Simulation summary

| compound | space group | case | functional | average DOS within approximately ±0.4 eV of the Fermi level [states/eV per atom] |
|---|---|---|---|---|
| AuAg2CuIn12 | Pmm2 | at 2 GPa | LDA+SOC | 0.346 |